Computed values

[PET-OMat-S (machine-learned potential)] wolframite indium tantalate, (001)-plane biaxial strain: -0.5%: lowest optical phonon at the zone centre (negative if imaginary) = 102.9 cm⁻¹
[B1WC] Li3SbSe4 (I-42m): theoretical smallest direct gap = 2.496 eV
[optB88-vdW] CN (Pnnm): volume = 6 Å³ per atom
[LAK] BaRhGe3 (Fmm2): theoretical band gap = 0.0 eV